First-principles data

CCa2Ni6Sn in R-3m, No. 166, +1.2% biaxial strain parallel to (0001) by r²SCAN (remark: doubtful: the average over energy may be far from the value at the Fermi level itself, and can even change the other way) => density of states within about 0.2 eV of the Fermi level 0.521 states/eV per atom
Ge3Nb2Zr2 in C2/m, No. 12 by GGA-PBEsol => density of states within about 0.2 eV of the Fermi level 0.436 states/eV per atom
Cr3Pd in Pm-3n, No. 223 by HSE => density of states within about 0.2 eV of the Fermi level 0.845 states/eV per atom
MgZnPt3Si in R3m by v2-sregTM (remark: doubtful) => density of states within about 0.2 eV of the Fermi level 0.187 states/eV per atom
AgCu4Ru2 in R3m, No. 160, (0001) plane strained biaxially by +2.25%, remaining dimensions unchanged by GGA-PBEsol => density of states within about 0.2 eV of the Fermi level 0.893 states/eV per atom, energy relative to the unstrained cell 18.48 meV/atom, mean in-plane stress, positive in tension 9.813 GPa
Ca2MgRu2 in Immm, No. 71 by HSE => density of states within about 0.2 eV of the Fermi level 0.264 states/eV per atom, shear modulus (Hill average) 33.45 GPa, Young's modulus (Hill average) 87.44 GPa, Poisson's ratio (Hill average) 0.307, longitudinal speed of sound in a polycrystal 5.079 km/s, transverse speed of sound in a polycrystal 2.681 km/s
ZrAgZn in P-62m by HSE => density of states within about 0.2 eV of the Fermi level 0.606 states/eV per atom
Ag2BaGeSi in I4mm, No. 107 by vdW-DF2 => density of states within about 0.2 eV of the Fermi level 0.420 states/eV per atom